Simulation summary

trigonal NaCaInF<sub>6</sub> (P3)
functional: DD-r²SCANH
calculated VBM–CBM gap: 9.63 eV

triclinic C<sub>12</sub>H<sub>16</sub>NiO<sub>2</sub>Te<sub>8</sub> (P-1)
functional: HSE06+D3(BJ)
electronic density of states near the Fermi level (within about 0.4 eV): 0.104 states/eV per atom

trigonal Sr<sub>2</sub>CdZnO<sub>2</sub>Se<sub>2</sub> (P3m1), lattice fixed to that of Sr<sub>2</sub>CdZnO<sub>2</sub>S<sub>2</sub>
functional: HSE06
calculated VBM–CBM gap: 2.79 eV

Ti2WMoCo8 (P3m1), at 1.5 GPa
functional: PBEsol
mean atomic volume: 11.6 A^3/atom

NiAg2Cu2Ir2 (P1), Cm order with 46% unlike pairs
functional: WC
remark: doubtful: the average over energy may be far from the value at the Fermi level itself, and can even change the other way
electronic density of states near the Fermi level (within about 0.4 eV): 0.838 states/eV per atom

tetragonal Fe<sub>2</sub>CoPt<sub>2</sub>Ni (P4mm)
functional: MACE-MPA-0 (machine-learned potential)
modulus of rigidity (Hill average): 95.95 GPa
VRH Young's modulus: 250.7 GPa
c<sub>11</sub>: 361.9 GPa
c<sub>12</sub>: 98.72 GPa
c<sub>13</sub>: 178.5 GPa
c<sub>33</sub>: 307.4 GPa

nitronium nitrate (N2O5) (P63/mmc), at 2 GPa
functional: G0W0+BSE
E<sub>opt</sub> (first bright exciton): 4.719 eV
n<sub>BSE</sub>(589 nm): 1.619

tetragonal β-bismuth sesquioxide, uniaxial strain ∥ [110]: +0.5%
functional: HSE06
unit cell dimension a: 7.907 angstrom
cell length c: 5.663 angstrom
ρ: 8.742 g cm⁻³
average distance from each atom to its closest neighbor: 2.102 angstrom
shortest O–X distance (X in the first shell): 2.098 angstrom
first-shell O bond distance (max.): 2.370 angstrom
expt.: unstrained Bi2O3 (β, P-421c): a = 7.741, c = 5.634 Å (metastable phase); unstrained Bi2O3 (β, tetragonal, P-421c): density = 9.14 g/cm³

L21 TiRu<sub>2</sub>Al
functional: SevenNet-0 (machine-learned potential)
modulus of rigidity (Hill average): 56.61 GPa
VRH Young's modulus: 155.3 GPa
c<sub>11</sub>: 281.0 GPa
c<sub>12</sub>: 161.6 GPa
c<sub>44</sub>: 54.64 GPa
Hill-averaged Poisson ratio: 0.371

monoclinic BeAs<sub>2</sub> (P2<sub>1</sub>/c), 5 GPa
functional: HSE06
calculated E<sub>g</sub> (direct): 1.448 eV
directionally averaged hole effective mass (harmonic mean): 0.308 m_0

orthorhombic WV<sub>3</sub>O<sub>8</sub> (Cmmm)
functional: PET-OMat-S (machine-learned potential)
modulus of rigidity (Hill average): 81.46 GPa
VRH Young's modulus: 213.6 GPa
Hill-averaged Poisson ratio: 0.311
longitudinal sound velocity v<sub>l</sub> (polycrystalline): 7.137 km s⁻¹
polycrystalline transverse sound velocity: 3.736 km s⁻¹
Debye temperature Θ<sub>D</sub> from the average sound velocity: 559.2 K

trigonal RePt<sub>2</sub>SSe<sub>5</sub> (P3m1)
functional: HSE06
remark: doubtful: it includes the strain energy of another functional's geometry
enthalpy of formation: -0.30 eV per atom